First-principles data

compound, space group, method, result
Zn3Se2S, Cc, DFT-r2SCAN, E_f -0.89 eV atom⁻¹
HfGa2-type TiAl₂, -, DFT-r2SCAN, magnetization M 0.00 Bohr magnetons per atom
R-3m RbLaSe2(0001) on R-3 SbI3(0001), -, r2SCAN+rVV10 with HSE06 band edges, valence-band offset (RbLaSe₂ minus SbI₃) 2.08 eV; conduction-band offset (RbLaSe₂ minus SbI₃) 2.77 eV
B2 MnNi, Pm-3m, DFT-r2SCAN, maximum local moment m_max 3.78 μB; saturation magnetisation μ_0M_s 2.249 T; unsigned degree of spin polarisation at E_F 39 %; min(E_non-FM) − E_FM 139 meV per magnetic atom